Simulation summary

1. Ge4SSeTe2 in Pm: rev-vdW-DF2 (remark: doubtful: the gap is so narrow that the bands may be inverted) orientationally averaged effective hole mass (harmonic average) 0.211 m_e
2. rhombohedral KNaLi$_{2}$Cl$_{2}$I$_{2}$ in R3m, rhombohedral, superlattice with a 1 + 1 repeat: PW91 orientationally averaged effective hole mass (harmonic average) 0.817 m_e
3. trigonal H$_{2}$Cd$_{2}$O$_{2}$BrCl in P3m1, trigonal, superlattice with a 2 + 2 repeat: DFT-PBE orientationally averaged effective hole mass (harmonic average) 0.905 m_e
4. CsCl-type RbBr: DFT-PBEsol orientationally averaged effective hole mass (harmonic average) 1.078 m_e
5. orthorhombic ZnHgS$_{2}$ in Pmn2$_{1}$, orthorhombic: PW91 orientationally averaged effective hole mass (harmonic average) 0.219 m_e
6. SbAsFeGaO6 in R3, 1 + 1 superlattice: DFT-PBE (remark: not the ground state; doubtful) orientationally averaged effective hole mass (harmonic average) 1.843 m_e
7. trigonal MgSn$_{2}$I$_{3}$Br$_{3}$ in P31m, trigonal, superlattice with a 1 + 1 repeat: DFT (LDA) orientationally averaged effective hole mass (harmonic average) 0.458 m_e
8. orthorhombic MgZnSe$_{2}$ in Pca2$_{1}$, orthorhombic, superlattice with a 2 + 2 repeat: DFT-PBEsol orientationally averaged effective hole mass (harmonic average) 0.386 m_e
9. trigonal MgSn$_{2}$I$_{6}$ in P$\bar{3}$1m, trigonal: DFT (LDA) orientationally averaged effective hole mass (harmonic average) 0.396 m_e
10. monoclinic GeSiO$_{4}$ in P2$_{1}$, monoclinic: DFT (r2SCAN) (remark: doubtful) orientationally averaged effective hole mass (harmonic average) 2.801 m_e
11. tetragonal Al$_{2}$LaSbO$_{6}$ in P4/mmm, tetragonal, superlattice with a 1 + 1 repeat: DFT (r2SCAN) (remark: doubtful) orientationally averaged effective hole mass (harmonic average) 1.139 m_e
12. orthorhombic CaBrCl in P2$_{1}$2$_{1}$2, orthorhombic, superlattice with a 2 + 2 repeat: DFT (r2SCAN) (remark: doubtful) orientationally averaged effective hole mass (harmonic average) 1.361 m_e
13. tetragonal Sr$_{2}$ZrTiO$_{6}$ in P4/mmm, tetragonal, superlattice with a 1 + 1 repeat: PBEsol+U (remark: doubtful) orientationally averaged effective hole mass (harmonic average) 1.367 m_e
14. MgZnHgTe3 in Imm2: DFT (r2SCAN) orientationally averaged effective hole mass (harmonic average) 0.243 m_e
15. In2AlGaP2As2 in P1, 2 + 2 superlattice: DFT (LDA) orientationally averaged effective hole mass (harmonic average) 0.130 m_e
16. ZnGeAsP in P-4, 2 + 2 superlattice: DFT-PBEsol orientationally averaged effective hole mass (harmonic average) 0.125 m_e
17. cubic Cs$_{2}$CdPbF$_{6}$ in Fm$\bar{3}$m, cubic, superlattice with a 1 + 1 repeat: DFT-PBE orientationally averaged effective hole mass (harmonic average) 0.858 m_e
18. hexagonal GaN in P6$_{3}$/mmc, hexagonal: DFT-PBE orientationally averaged effective hole mass (harmonic average) 0.328 m_e [measured: GaN (hexagonal, P63mc): hole mass = 0.8 m_e (300 K)]
19. monoclinic Be$_{2}$IBr$_{3}$ in Cm, monoclinic: r2SCAN+D3(BJ) orientationally averaged effective hole mass (harmonic average) 2.643 m_e
20. Sn2Ge2SeSTe2 in Pm, 2 + 2 superlattice: DFT-PBEsol (remark: doubtful: the gap is so narrow that the bands may be inverted) orientationally averaged effective hole mass (harmonic average) 0.396 m_e
21. monoclinic SiGeN$_{2}$O in Cm, monoclinic, superlattice with a 2 + 2 repeat: PBE+D3(BJ) orientationally averaged effective hole mass (harmonic average) 2.721 m_e
22. 2H-CuGaO$_{2}$: optB88-vdW (remark: doubtful) orientationally averaged effective hole mass (harmonic average) 3.572 m_e
23. monoclinic Sn$_{2}$Pb$_{2}$SSe$_{3}$ in Pm, monoclinic, superlattice with a 2 + 2 repeat: DFT (r2SCAN) orientationally averaged effective hole mass (harmonic average) 0.189 m_e
24. rhombohedral Mg$_{2}$SSe in R3m, rhombohedral: DFT-PBEsol orientationally averaged effective hole mass (harmonic average) 0.562 m_e